HfCl4 adsorbed on bare Ge(111), with adatoms and rest atoms (2×2) (coverage 0.60 per nm², intact) was studied in r2SCAN+rVV10, where its length of the shortest adsorbate-to-surface Hf-Ge bond equals 2.95 Å and its largest Hf-Cl bond length change, adsorbed minus free molecule equals 0.046 Å.